Computed values

Q: What does r2SCAN+rVV10 give for YOI in Pnma?
A: The bulk modulus is 44 GPa.

Q: What does r2SCAN give for kesterite Cu2ZnGeS4 in I-4?
A: The bulk modulus is 83 GPa.

Q: What does r2SCAN give for Pd₂Mg₂Sr in No. 139?
A: The bulk modulus is 60 GPa.

Task: estimate the r2SCAN result for Mn₆PbBa₇O₂₀ in No. 8.
Answer: bulk modulus 102 GPa

Q: What does r2SCAN give for TiB₂O₅ in No. 14?
A: The bulk modulus is 204 GPa.

Task: estimate the r2SCAN+U result for Ti₄BiGd₃O₁₄ in No. 4.
Answer: bulk modulus 161 GPa

Q: What does PBEsol give for Al₈Mg₃Si₃P₁₄ in No. 6?
A: The bulk modulus is 82 GPa.

Q: What does r2SCAN+rVV10 give for Tl2SrPbSi2Te6 in P-31c?
A: The bulk modulus is 28 GPa.

Q: What does r2SCAN give for Sc₂BO in No. 63?
A: The bulk modulus is 156 GPa.

Task: estimate the r2SCAN+rVV10 result for Al₃In₂LiS₈ in No. 160.
Answer: bulk modulus 77 GPa

Task: estimate the r2SCAN+rVV10 result for Po2Te3 in C2/m.
Answer: bulk modulus 48 GPa

Q: What does r2SCAN give for Sc₂AsS in No. 141?
A: The bulk modulus is 97 GPa.

Task: estimate the r2SCAN result for Al₃Fe₄ in No. 139.
Answer: bulk modulus 142 GPa

Q: What does r2SCAN+rVV10 give for Zr3Pb in Pm-3m?
A: The bulk modulus is 103 GPa.

Task: estimate the PBEsol result for Sc2Ga5O10 in R-3m.
Answer: bulk modulus 94 GPa

Q: What does r2SCAN give for W₃Ta in No. 71?
A: The bulk modulus is 290 GPa.

Q: What does r2SCAN give for AlMo₂Nb in No. 225?
A: The bulk modulus is 203 GPa.

Q: What does r2SCAN+rVV10 give for SnPrNaSe₃ in No. 156?
A: The bulk modulus is 40 GPa.

Task: estimate the r2SCAN+rVV10 result for Zr₄AsN₄Br₂ in No. 166.
Answer: bulk modulus 75 GPa

Task: estimate the r2SCAN+D4 result for AlGaTeSe in No. 186.
Answer: bulk modulus 26 GPa

Task: estimate the r2SCAN+rVV10 result for CuSi₂BS₆ in No. 122.
Answer: bulk modulus 64 GPa

Q: What does r2SCAN give for Al₅CoTe₃O₁₈ in No. 102?
A: The bulk modulus is 230 GPa.

Q: What does r2SCAN+U give for RuTi₃O₈ in No. 10?
A: The bulk modulus is 242 GPa.

Q: What does r2SCAN give for Li3Mn3Sn2 in P-3m1?
A: The bulk modulus is 47 GPa.

Task: estimate the r2SCAN+D4 result for silver iodide (AgI) in No. 154.
Answer: bulk modulus 16 GPa
In experiments on AgI (β, P63mc), the bulk modulus is 24 GPa.

Q: What does r2SCAN+rVV10 give for TiZr₂S₃Cl₃ in No. 11?
A: The bulk modulus is 29 GPa.

Task: estimate the PBEsol result for Hg₂Ac in No. 74.
Answer: bulk modulus 57 GPa

Q: What does r2SCAN give for α-manganese telluride in No. 194?
A: The bulk modulus is 54 GPa.
As measured, MnTe (P63/mmc) has a bulk modulus of 54 GPa.

Task: estimate the r2SCAN+rVV10 result for Ga₂CoMg in No. 139.
Answer: bulk modulus 90 GPa

Task: estimate the r2SCAN result for Zn₂Ge₅N₈ in No. 111.
Answer: bulk modulus 178 GPa

Q: What does r2SCAN+rVV10 give for tetraarsenic trisulfide (As₄S₃) in No. 198?
A: The bulk modulus is 11 GPa.
Experiment gives As4S3 (β, Pnma) a bulk modulus of 17 GPa (298 K, isothermal).

Q: What does r2SCAN+rVV10 give for In4P2Te3 in Imm2?
A: The bulk modulus is 41 GPa.